Relaxed structures from a DFT study of these cases:
- an O vacancy with added H near the interface of amorphous HfO2 on amorphous Al2O3
- an O vacancy near the interface of amorphous HfO2 on amorphous Al2O3

They can include metastable forms and reference structures, such as a clean host or a free molecule. Learned potentials proposed many of the starting structures, and made any amorphous part.

A periodic cell (Al52HHf40O157, charge +2, net moment 1 μB), relaxed in HSE06:
250
Lattice="11 0 0 0 11 0 0 0 23.3476" pbc="T T T"
O 0.736 4.506 0.149
Al 3.289 7.145 0.07
Hf 0.016 6.546 0.253
Hf 4.685 2.246 0.443
Hf 1.163 9.495 0.352
O 2.385 0.154 0.542
O 9.663 3.057 0.495
O 3.741 5.439 0.551
O 7.095 7.246 0.594
Hf 8.166 1.806 0.777
Hf 8.017 8.94 1.028
Hf 4.468 9.964 1.035
O 9.991 8.207 1.129
O 1.679 7.599 1.232
O 4.386 7.796 1.389
O 8.569 10.957 1.444
O 7.427 4.967 1.569
O 0.962 1.931 1.669
O 6.293 9.809 1.781
O 5.032 3.712 1.949
Hf 5.32 5.803 1.893
O 4.389 1.074 2.014
O 10.146 5.611 1.993
Hf 0.039 3.751 2.128
O 0.76 9.907 2.324
O 7.022 1.731 2.567
Hf 2.315 0.719 2.748
O 3.32 9.873 2.684
O 1.615 4.408 3.026
Hf 10.53 8.45 3.123
O 8.408 9.03 3.142
Hf 2.8 7.945 3.162
Hf 8.413 5.27 3.286
O 3.82 6.232 3.341
Hf 7.348 10.869 3.355
O 9.526 3.473 3.507
O 6.575 6.424 3.502
Hf 5.284 2.572 3.625
O 1.002 7.279 3.839
O 3.428 1.884 4.081
O 9.377 6.969 4.168
O 7.111 3.964 4.347
O 8.961 0.576 4.423
O 1.257 0.793 4.439
O 4.585 4.205 4.58
Hf 2.675 4.921 4.567
O 6.258 9.691 4.62
Hf 7.443 7.939 4.75
Hf 8.406 2.514 5.019
O 3.19 8.4 5.048
O 10.673 9.158 5.024
O 6.483 1.539 5.104
Hf 10.719 0.107 5.451
O 1.847 3.38 5.544
Hf 5.786 5.49 5.66
O 7.773 6.054 5.752
O 5.708 7.499 5.838
O 4.215 0.207 5.875
Hf 10.826 7.08 5.875
O 1.559 5.938 6.036
Hf 4.641 9.233 6.035
Hf 2.641 1.526 6.094
O 10.198 5.057 6.085
O 10.285 2.048 6.187
O 8.365 8.788 6.23
O 3.971 5.543 6.747
O 4.302 2.773 6.844
O 1.391 10.971 6.79
O 8.24 3.243 6.875
Hf 0.742 4.098 7.049
Hf 5.626 1.218 7.068
O 1.091 8.126 7.225
Hf 8.534 5.197 7.384
O 9.912 10.673 7.417
O 7.72 0.892 7.496
O 6.38 4.912 7.544
O 5.858 10.16 7.637
Hf 2.715 6.895 7.704
O 9.744 6.979 7.661
Hf 7.891 9.899 7.694
O 1.631 2.396 7.824
O 3.801 8.632 7.933
Hf 9.448 1.834 8.028
Hf 0.622 9.796 8.2
O 3.732 0.713 8.303
Hf 4.771 4.057 8.406
O 10.203 3.788 8.505
O 1.629 5.26 8.458
O 5.86 2.395 8.777
O 4.181 5.853 9.363
O 10.901 1.048 9.458
Hf 2.286 1.529 9.543
O 8.483 5.645 9.466
O 8.637 9.651 9.519
Hf 4.395 10.156 9.473
Hf 9.217 7.568 9.582
O 1.98 10.277 9.636
O 3.112 3.415 9.838
O 0.003 8.568 9.791
O 8.474 2.504 9.9
O 2.285 7.261 9.924
O 5.868 8.631 10.083
O 6.166 0.125 10.157
Hf 9.472 4.196 10.437
Hf 2.296 5.185 10.358
Hf 6.627 2.05 10.622
O 3.829 0.75 10.809
O 5.858 3.921 10.834
Hf 4.558 7.253 10.787
O 0.35 5.084 11.069
Hf 1.526 8.857 11.138
Hf 7.351 9.762 11.063
O 3.616 9.015 11.153
Hf 10.471 0.949 11.399
O 8.254 7.895 11.36
O 1.526 1.415 11.61
O 8.336 0.565 11.695
O 10.37 2.932 11.948
O 3.261 6.074 11.978
H 0.41 6.649 11.986
O 0.036 10.124 12.012
O 8.32 4.704 12.072
Al 6.539 4.834 12.13
O 6.045 6.545 12.066
Al 2.957 0.612 12.291
O 0.646 7.372 12.602
O 6.534 2.043 12.722
Al 0.265 4.275 12.669
Al 7.33 7.53 12.882
O 6.787 9.254 12.967
O 2.176 10.182 13.118
O 1.855 4.202 13.33
Al 8.147 1.27 13.391
O 4.207 0.545 13.563
O 9.899 0.615 13.69
O 10.298 5.321 13.731
Al 2.951 6.2 13.697
Al 0.42 10.489 13.798
Al 8.564 4.513 13.947
O 6.725 4.586 13.901
O 8.736 7.279 13.896
Al 10.479 7.194 14.033
O 3.473 7.988 14.014
Al 5.614 1.449 14.096
O 8.82 2.759 14.195
Al 3.553 9.847 14.279
O 4.417 5.652 14.544
O 7.011 0.405 14.565
O 0.128 8.954 14.732
Al 6.75 9.61 14.705
O 6.533 7.474 14.784
O 0.919 1.012 14.889
Al 10.317 1.962 14.93
Al 1.594 4.158 15.062
Al 4.789 7.425 15.067
Al 5.518 4.457 15.157
O 1.942 5.927 15.184
O 5.07 9.479 15.3
O 5.301 2.662 15.386
O 10.966 3.598 15.494
O 8.489 5.188 15.743
Al 8.168 7.279 15.68
O 8.191 9.204 15.699
O 3.043 10.707 15.763
Al 2.236 1.244 16.034
O 2.576 3.075 15.983
O 10.128 7.023 15.966
O 9.573 1.153 16.317
Al 10.272 5.089 16.407
Al 0.139 8.433 16.448
Al 9.031 10.453 16.56
O 4.205 7.23 16.719
O 5.875 4.885 16.868
Al 2.369 6.298 16.919
Al 4.314 10.233 16.996
Al 5.568 2.285 17.175
O 1.621 7.912 17.227
Al 7.656 4.758 17.333
O 0.751 5.464 17.325
O 7.268 2.882 17.36
O 7.409 7.049 17.382
O 10.415 9.761 17.422
O 5.358 0.601 17.459
Al 8.561 1.757 17.607
O 2.515 1.466 17.734
O 7.967 0.088 17.78
Al 2.626 3.283 17.83
Al 5.637 7.517 17.752
O 9.57 4.386 17.918
O 3.201 5.088 17.944
O 5.502 9.227 17.926
O 2.966 10.037 18.221
O 4.467 3.091 18.363
Al 4.929 4.902 18.463
Al 2.103 8.657 18.744
Al 6.677 10.318 18.679
O 1.163 3.481 18.897
Al 0.196 4.997 19.014
O 7.612 5.13 19.091
O 5.34 6.535 19.141
O 9.198 2.082 19.169
Al 7.98 6.988 19.249
Al 10.681 10.38 19.17
Al 2.69 0.475 19.268
O 7.549 8.879 19.413
O 0.855 0.61 19.527
O 9.697 6.936 19.458
Al 8.808 3.863 19.61
O 0.608 8.975 19.616
O 1.101 6.244 19.955
O 3.02 7.913 19.998
O 6.65 0.434 20.128
O 2.741 2 20.239
Al 0.973 2.282 20.183
O 5.302 4.413 20.267
O 9.43 10.753 20.326
Al 10.971 7.543 20.446
Al 8.247 1.263 20.507
Al 3.938 3.217 20.476
O 10.279 4.238 20.531
O 3.74 10.63 20.568
O 7.798 3.02 20.822
Al 2.662 6.304 20.827
Al 5.721 6.087 20.969
O 7.246 7.01 20.966
Al 7.224 8.748 21.144
O 2.934 4.527 21.161
Al 3.963 8.863 21.19
Al 5.248 0.284 21.291
O 5.028 2.239 21.471
O 5.641 9.372 21.515
Al 6.373 3.468 21.649
O 4.313 6.947 21.724
O 0.479 2.409 21.895
Al 9.546 10.608 22.081
O 0.054 8.075 22.153
O 8.503 1.007 22.269
Al 10.375 3.868 22.348
O 6.411 5.087 22.36
O 8.363 9.315 22.383
O 1.921 6.358 22.468
O 9.425 5.523 22.712
O 3.11 8.943 22.828
O 0.077 10.933 22.841
Al 2.49 4.556 22.939
O 5.128 0.35 23.055
O 2.819 2.787 23.243
Al 1.33 1.547 23.281
O 6.611 2.699 23.289
Al 7.756 5.72 23.322

A periodic cell (Al52HHf40O157, charge +2, net moment 1 μB), relaxed in HSE06:
250
Lattice="11 0 0 0 11 0 0 0 23.3476" pbc="T T T"
Al 3.312 7.128 0.022
O 0.752 4.492 0.149
Hf 0.049 6.526 0.22
Hf 1.176 9.457 0.326
Hf 4.68 2.261 0.439
O 2.394 0.131 0.542
O 9.663 3.067 0.497
O 3.749 5.414 0.523
O 7.168 7.258 0.594
Hf 8.162 1.829 0.792
Hf 8.084 8.936 1.026
Hf 4.495 9.96 0.992
O 10.07 8.213 1.115
O 1.738 7.568 1.162
O 4.408 7.768 1.355
O 8.579 10.977 1.471
O 0.948 1.905 1.65
O 7.433 4.954 1.554
O 6.317 9.787 1.752
Hf 5.313 5.763 1.858
O 4.377 1.099 2.011
O 5.027 3.71 1.955
O 10.158 5.612 1.995
Hf 0.036 3.73 2.132
O 0.856 9.806 2.343
O 7.021 1.734 2.611
Hf 2.269 0.651 2.72
O 3.408 9.874 2.668
O 1.602 4.361 3.049
Hf 2.853 7.933 3.065
Hf 10.626 8.275 3.128
O 8.431 8.989 3.125
Hf 8.406 5.233 3.273
Hf 7.355 10.853 3.304
O 3.875 6.223 3.368
O 9.491 3.454 3.522
O 6.574 6.413 3.474
Hf 5.187 2.556 3.644
O 1.127 7.108 3.69
O 3.343 1.804 4.072
O 9.381 6.908 4.185
O 7.041 3.977 4.333
O 1.13 0.811 4.393
O 8.87 0.548 4.495
O 4.43 4.168 4.583
Hf 2.516 5.081 4.607
Hf 7.416 7.92 4.685
O 6.301 9.715 4.66
Hf 8.299 2.498 5.042
O 3.112 8.406 4.975
O 10.721 9.097 4.963
O 6.351 1.591 5.156
Hf 10.657 0.048 5.456
Hf 5.683 5.522 5.505
O 1.744 3.46 5.582
O 7.692 6.055 5.75
O 5.662 7.524 5.756
O 4.068 0.187 5.958
Hf 2.489 1.535 5.996
Hf 4.559 9.222 5.956
O 1.298 6.038 6.093
Hf 10.498 7.152 6.079
O 10.186 2.028 6.249
O 8.494 8.618 6.177
O 10.027 5.052 6.259
O 3.783 5.606 6.617
O 4.098 2.702 6.783
O 1.292 10.961 6.786
O 8.096 3.205 6.908
Hf 5.492 1.208 7.127
Hf 0.581 4.012 7.106
O 6.178 4.943 7.413
Hf 8.306 5.146 7.436
O 0.829 8.198 7.359
O 9.785 10.642 7.375
O 7.564 0.835 7.485
Hf 7.827 9.846 7.518
O 5.791 10.039 7.574
Hf 2.435 6.919 7.689
O 9.485 6.95 7.817
O 3.687 8.58 7.827
O 1.578 2.304 7.891
Hf 9.267 1.759 8.079
Hf 4.483 4.155 8.166
O 1.652 5.108 8.412
Hf 0.527 9.963 8.366
O 3.882 0.642 8.495
O 10.084 3.628 8.617
O 5.669 2.577 8.716
O 4.099 5.911 9.346
O 8.382 9.309 9.298
Hf 4.372 9.848 9.334
O 10.677 0.785 9.447
O 8.309 5.558 9.526
Hf 2.445 1.559 9.569
O 2.075 10.292 9.684
O 3.14 3.477 9.766
O 1.923 7.149 9.824
Hf 9.291 7.437 9.78
O 8.106 2.39 9.898
O 10.895 8.714 9.914
O 5.876 8.475 10
O 6.052 0.011 10.155
Hf 2.297 5.204 10.38
Hf 9.137 3.95 10.453
Hf 5.983 2.073 10.653
H 10.825 5.989 10.92
Hf 4.749 7.083 10.859
O 4.045 1.315 11.043
O 0.272 5.021 11.013
O 3.613 8.784 11.033
Hf 7.341 9.766 11.025
O 5.681 4.006 11.08
Hf 1.508 8.66 11.239
Hf 10.54 0.793 11.436
O 8.275 7.922 11.416
O 1.574 1.364 11.51
O 8.501 0.313 11.719
O 10.3 2.834 11.814
O 3.276 6.085 11.962
O 0.165 10.017 12.125
O 8.309 4.678 12.176
O 6.165 6.542 12.191
Al 6.545 4.81 12.306
Al 3.039 0.788 12.372
Al 0.155 4.186 12.621
O 6.663 1.986 12.669
O 1.113 7.332 12.89
Al 7.422 7.578 12.968
O 6.783 9.279 12.954
O 1.728 3.92 13.231
O 2.325 10.32 13.161
Al 8.266 1.247 13.322
O 4.343 0.621 13.603
Al 2.757 6.565 13.615
O 10.047 0.66 13.666
O 10.318 5.295 13.712
O 8.888 7.358 13.906
Al 0.571 10.507 13.868
O 6.745 4.538 14.038
Al 8.597 4.494 14.025
Al 10.652 7.154 14.006
O 3.611 8.13 14.005
Al 5.764 1.5 14.122
O 8.911 2.748 14.181
Al 3.699 9.965 14.305
O 4.387 5.71 14.481
O 7.154 0.443 14.569
Al 6.835 9.665 14.702
O 6.633 7.487 14.774
O 0.217 9.037 14.815
O 1.008 1.049 14.934
Al 1.638 4.141 14.95
Al 10.401 1.98 14.953
Al 4.869 7.395 15.02
O 1.947 5.917 15.126
Al 5.435 4.496 15.189
O 5.191 9.568 15.344
O 5.337 2.671 15.423
O 0.024 3.616 15.529
Al 8.286 7.319 15.681
O 8.26 9.229 15.708
O 8.565 5.21 15.764
O 3.157 10.787 15.788
Al 2.332 1.304 16.048
O 2.643 3.14 15.965
O 10.22 7.028 15.975
O 9.641 1.17 16.329
Al 10.351 5.103 16.424
Al 0.198 8.454 16.473
Al 9.1 10.473 16.572
O 4.282 7.254 16.679
O 5.896 4.91 16.881
Al 2.41 6.299 16.876
Al 4.4 10.269 17.012
Al 5.621 2.315 17.21
O 1.693 7.92 17.22
Al 7.689 4.806 17.328
O 0.824 5.478 17.338
O 7.323 2.919 17.368
O 7.471 7.065 17.374
O 5.435 0.632 17.54
O 10.456 9.765 17.461
Al 8.612 1.781 17.606
O 2.585 1.528 17.745
Al 5.692 7.543 17.731
O 8.026 0.112 17.785
Al 2.658 3.346 17.811
O 9.642 4.428 17.947
O 3.26 5.129 17.934
O 5.55 9.246 17.956
O 3.015 10.068 18.211
O 4.505 3.126 18.401
Al 4.979 4.942 18.476
Al 2.168 8.676 18.731
Al 6.722 10.357 18.682
O 1.224 3.503 18.913
Al 0.243 5.006 19.012
O 7.655 5.159 19.091
O 5.398 6.573 19.138
O 9.227 2.117 19.176
Al 10.731 10.395 19.182
Al 2.739 0.499 19.26
Al 8.019 7.023 19.252
O 7.591 8.91 19.427
O 0.902 0.632 19.507
O 9.731 6.99 19.467
Al 8.851 3.897 19.612
O 0.681 9.001 19.627
O 1.14 6.263 19.937
O 3.079 7.916 19.98
O 6.705 0.452 20.15
Al 1.025 2.292 20.183
O 2.783 1.993 20.272
O 5.357 4.443 20.272
O 9.483 10.794 20.337
Al 3.994 3.217 20.425
Al 0.025 7.567 20.432
Al 8.29 1.299 20.519
O 10.323 4.265 20.538
O 3.797 10.635 20.555
Al 2.704 6.299 20.79
O 7.855 3.061 20.855
Al 5.766 6.11 20.968
O 7.288 7.03 20.977
O 2.979 4.521 21.125
Al 7.264 8.77 21.152
Al 4.008 8.876 21.172
Al 5.289 0.307 21.29
O 5.073 2.255 21.452
O 5.679 9.383 21.551
Al 6.403 3.491 21.655
O 4.345 6.949 21.718
O 0.484 2.4 21.885
O 0.107 8.077 22.147
Al 9.573 10.64 22.084
O 8.52 1.026 22.29
Al 10.387 3.858 22.339
O 6.427 5.109 22.377
O 1.943 6.326 22.425
O 8.416 9.332 22.384
O 9.45 5.521 22.707
O 3.134 8.943 22.801
Al 2.498 4.536 22.895
O 0.099 10.939 22.858
O 5.146 0.378 23.054
O 2.815 2.771 23.223
Al 1.331 1.524 23.266
O 6.615 2.718 23.303
Al 7.787 5.728 23.317

A periodic cell (Al52HHf40O157, charge +1), relaxed in HSE06:
250
Lattice="11 0 0 0 11 0 0 0 23.3476" pbc="T T T"
O 0.787 4.535 0.139
Al 3.335 7.186 0.056
Hf 0.061 6.576 0.239
Hf 4.746 2.282 0.441
Hf 1.238 9.54 0.352
O 2.453 0.197 0.533
O 9.711 3.076 0.492
O 3.784 5.486 0.559
O 7.105 7.303 0.571
Hf 8.21 1.837 0.794
Hf 4.542 10.006 1.041
Hf 8.06 8.963 1.102
O 1.734 7.639 1.195
O 10.002 8.2 1.153
O 4.433 7.84 1.383
O 7.465 5.026 1.52
O 8.586 10.975 1.472
O 1.034 1.962 1.683
O 5.082 3.764 1.948
Hf 5.365 5.85 1.884
O 4.436 1.136 2.015
O 10.207 5.643 1.981
O 6.306 9.819 1.962
Hf 0.113 3.789 2.126
O 0.83 9.892 2.325
O 7.086 1.77 2.593
O 3.385 9.936 2.662
Hf 2.388 0.766 2.78
O 1.652 4.433 3.073
Hf 2.881 7.993 3.131
Hf 10.655 8.377 3.13
Hf 8.447 5.272 3.226
O 8.463 9.043 3.184
O 3.909 6.283 3.374
Hf 7.436 10.929 3.432
O 9.568 3.493 3.458
O 6.648 6.499 3.485
Hf 5.31 2.652 3.647
O 1.142 7.217 3.756
O 3.498 1.879 4.132
O 9.406 6.928 4.163
O 7.142 4.006 4.289
O 9.056 0.662 4.403
O 1.317 0.844 4.475
O 4.546 4.239 4.643
Hf 2.619 5.101 4.65
Hf 7.535 7.931 4.768
Hf 8.44 2.579 4.993
O 3.172 8.553 4.996
O 10.735 9.187 4.951
O 6.496 1.578 5.076
O 6.838 9.879 5.157
Hf 10.783 0.114 5.453
O 1.917 3.46 5.605
Hf 5.658 5.611 5.671
O 7.668 6.093 5.846
O 5.74 7.681 5.784
O 4.215 0.189 5.901
O 9.994 4.975 6.047
Hf 10.505 7.093 6.026
O 1.289 5.96 6.091
Hf 2.646 1.568 6.164
O 10.28 2.103 6.207
Hf 4.498 9.211 6.244
O 8.727 8.409 6.312
O 3.779 5.966 6.445
O 8.089 3.157 6.881
O 1.348 10.966 6.854
Hf 5.623 1.197 7.048
O 4.287 2.768 6.976
Hf 0.605 4.073 7.008
O 0.868 8.157 7.302
Hf 7.814 9.858 7.302
O 9.818 10.655 7.336
Hf 8.361 5.071 7.425
O 7.68 0.839 7.454
O 6.165 4.903 7.5
Hf 2.459 6.892 7.706
O 5.792 10.154 7.733
O 1.523 2.38 7.844
O 9.71 6.704 7.847
Hf 9.37 1.804 8.03
O 3.631 8.623 7.987
O 3.627 0.677 8.328
Hf 0.496 9.856 8.31
O 1.621 5.152 8.425
O 10.073 3.783 8.474
Hf 4.834 3.898 8.676
O 5.916 2.244 8.817
O 8.235 9.226 9.156
O 10.789 0.861 9.418
O 8.189 5.539 9.449
O 4.157 5.794 9.378
Hf 2.188 1.49 9.544
Hf 4.258 10.149 9.575
Hf 9.192 7.391 9.683
O 1.892 10.238 9.709
O 3.123 3.329 9.838
O 8.454 2.459 9.855
O 2.115 7.172 9.925
O 10.838 8.589 9.898
O 5.698 8.609 10.127
O 6.036 0.096 10.289
Hf 9.456 4.253 10.446
Hf 2.273 5.108 10.353
Hf 6.691 1.956 10.658
O 5.787 3.849 10.758
H 10.101 6.183 10.817
Hf 4.458 7.188 10.814
O 3.699 0.722 10.851
O 0.493 4.513 10.943
Hf 7.263 9.66 10.962
O 3.455 8.922 11.207
Hf 1.393 8.693 11.285
Hf 10.4 0.846 11.404
O 8.173 7.854 11.355
O 8.281 0.466 11.647
O 1.405 1.432 11.599
O 10.107 2.772 11.942
O 8.205 4.599 12.032
O 3.178 6.029 12.014
O 5.988 6.498 12.023
Al 6.456 4.777 12.093
O 10.996 10.059 12.137
Al 2.856 0.694 12.351
Al 0.302 3.909 12.58
O 6.584 2.126 12.719
Al 7.268 7.479 12.893
O 6.765 9.228 12.919
O 0.973 7.363 12.978
O 2.138 10.294 13.235
O 1.819 3.787 13.327
Al 8.18 1.326 13.376
O 4.212 0.627 13.542
O 10.303 5.073 13.516
O 9.923 0.742 13.644
Al 2.717 6.528 13.665
Al 10.503 6.807 13.836
O 8.755 7.092 13.791
Al 8.519 4.5 13.892
O 6.672 4.641 13.887
Al 0.422 10.653 13.892
Al 5.632 1.51 14.083
O 3.479 8.133 14.055
O 8.773 2.786 14.298
Al 3.583 9.964 14.307
O 7.029 0.441 14.496
O 4.321 5.766 14.506
O 6.546 7.448 14.72
Al 6.788 9.659 14.657
O 0.977 1.211 14.858
Al 10.33 2.053 14.966
Al 1.64 4.092 15
Al 4.796 7.46 15.046
Al 5.427 4.558 15.111
O 1.901 5.864 15.163
O 10.868 9.631 15.201
O 5.289 2.748 15.331
O 5.124 9.542 15.296
O 10.996 3.664 15.55
Al 8.203 7.273 15.595
O 8.222 9.164 15.597
O 8.547 5.241 15.722
O 10.3 7.037 15.738
O 3.087 10.792 15.793
O 2.634 3.136 16.04
Al 2.265 1.315 16.057
O 9.689 1.132 16.316
Al 10.324 5.105 16.431
Al 9.304 10.354 16.379
Al 0.162 8.462 16.474
O 4.287 7.284 16.72
O 5.891 4.88 16.842
Al 2.343 6.292 16.901
Al 4.397 10.3 16.994
Al 5.583 2.38 17.116
O 1.687 7.951 17.187
O 7.32 2.87 17.302
Al 7.692 4.736 17.285
O 7.478 7.076 17.349
O 5.36 0.712 17.351
O 0.73 5.572 17.401
Al 8.55 1.645 17.541
O 10.363 9.613 17.623
O 8.049 10.965 17.618
Al 5.715 7.574 17.735
O 2.491 1.511 17.77
Al 2.641 3.328 17.862
O 9.595 4.392 17.912
O 5.598 9.291 17.94
O 3.224 5.147 17.952
O 3.041 10.07 18.227
O 4.485 3.141 18.377
Al 4.964 4.957 18.446
Al 2.178 8.679 18.722
Al 6.881 10.241 18.678
O 1.187 3.542 18.931
O 9.173 2.036 19.111
Al 0.181 5.059 19.061
O 7.641 5.119 19.053
O 5.429 6.578 19.131
Al 8.05 6.952 19.242
Al 10.723 10.358 19.226
Al 2.726 0.497 19.277
O 9.781 6.867 19.469
O 7.664 8.821 19.459
O 0.888 0.617 19.569
Al 8.831 3.82 19.554
O 0.719 8.985 19.676
O 1.151 6.247 20.006
O 3.103 7.915 19.966
O 6.733 0.406 20.086
Al 1.021 2.306 20.188
O 2.787 2.024 20.25
O 5.36 4.443 20.25
Al 4.007 3.231 20.439
O 9.472 10.751 20.375
Al 8.296 1.261 20.509
O 10.275 4.213 20.528
Al 0.036 7.556 20.459
O 3.799 10.652 20.58
O 7.839 3.015 20.808
Al 2.729 6.32 20.816
Al 5.77 6.101 20.958
O 7.331 6.976 21
O 3.015 4.547 21.16
Al 7.297 8.717 21.19
Al 4.024 8.883 21.169
Al 5.328 0.286 21.273
O 5.094 2.245 21.446
O 5.71 9.374 21.499
Al 6.426 3.484 21.638
O 4.373 6.973 21.718
O 0.536 2.435 21.905
Al 9.575 10.622 22.128
O 0.077 8.102 22.162
O 8.527 1.022 22.288
Al 10.409 3.885 22.345
O 6.429 5.097 22.359
O 8.399 9.328 22.439
O 1.982 6.386 22.456
O 9.468 5.553 22.703
O 3.177 8.979 22.813
Al 2.547 4.593 22.928
O 0.107 10.961 22.88
O 5.239 0.37 23.06
O 2.881 2.828 23.249
Al 1.395 1.59 23.291
O 6.666 2.733 23.292
Al 7.782 5.79 23.264
